Calculations on an O atom (bonded to 2 In and 1 Zn; 3.41 Å from the defect) at interstitial H (charge -1; as a hydroxyl; nearest metals Zn at 2.3 Å, Zn at 2.4 Å, In at 2.7 Å, In at 2.7 Å and In at 3.1 Å) in amorphous In-Ga-Zn-O (In:Ga:Zn = 5:1:6) with r2SCAN (remark: not checked against measurements; a learned potential made the glass; metals trap two of the electrons, and in HSE06 such forms are almost never as stable as charge +1; includes a lasting rearrangement of the glass; without the cell's charged background, about 0.2 eV higher per unit of positive charge; with the core hole its sign may differ) yield an initial-state oxygen 1s core-electron binding energy minus its mean value in the film without defects of -0.10 eV and a change in the atom's initial-state O 1s binding energy on introducing the defect of 0.11 eV.
With optB88-vdW//rev-vdW-DF2, we obtain for the reaction SiCl2F* → SiCl2* + F* on Ru/Si-terminated CsCl-type RuSi(110) (remark: the same calculation in rev-vdW-DF2 missed its lab check) a reaction barrier measured from the adsorbed reactant of 1.03 eV.
With DD-PBE0 on HSE06 geometries, we obtain for C on Si's site in β-Si3N4 (space group P63/m) (charge -3, spin 1/2, about C1 symmetry, nucleus: C with 2 N at 1.45 Å and 1 Si at 1.94 Å, part of the defect and with the most spin) (remark: this charge is never the stable one) an isotropic ¹³C hyperfine coupling constant of 200 MHz, a dipolar ¹³C hyperfine coupling constant T (A∥ = a<sub>iso</sub> + 2T) of 75.7 MHz and a net unpaired spin inside the atomic Voronoi polyhedron of 0.694 electrons.
With RPBE//rev-vdW-DF2, we obtain for CCCCC adspecies on the Si termination of NiSi<sub>2</sub>(111) (remark: the same calculation in rev-vdW-DF2 missed its lab check) a formation energy referenced to gas-phase CH<sub>4</sub> and H<sub>2</sub> of 11.99 eV.